First-principles data

HF-induced splitting of SiF3-OSi(OH)F2 (SiO2 model cluster) at its Si–O bond with H3O⁺ as co-reactant under aqueous conditions, 3 additional explicit water molecules, 1 M preassociated etchant, associative pathway; LC-ωPBE-D3(BJ)/SMD//B3LYP-D4 (remark: this method missed its lab check); Gibbs energy of the product complex relative to the separated reactants (25 °C): 36.7 kJ/mol
Al_Pd defect 1.9 Å below the Pd(100) surface; rev-vdW-DF2 (remark: this method missed its lab check on pure metals); substitution energy (Al taken from solid Al, Pd returned to solid Pd): -2.96 eV; segregation energy (from the like site 3.9 Å deep, negative if this site is favored): -0.11 eV